* Zn$_{2}$SO in P4/mmm, #123: GGA-PBEsol formation energy -0.74 eV/atom